transition-state theory on optB88-vdW//r2SCAN+rVV10 run on amorphous Si3N4 with 4.3 NH2 and 4.3 NH per nm², reaction benzotriazole → C6H4N3* + H* (by N-H scission, opening one of the surface's Si-N bonds), 1.16 nm² cell, gas at 10 Pa (remark: r2SCAN+rVV10 missed its lab check on sticking probabilities; its edge-sharing tetrahedra may be unusually reactive; one patch of a glass that a learned potential made; the slab has a lower form; with estimated vibrations) finished: decadic logarithm of the rate coefficient in s⁻¹ for reaction out of the adsorbed state at 250 °C = 8.6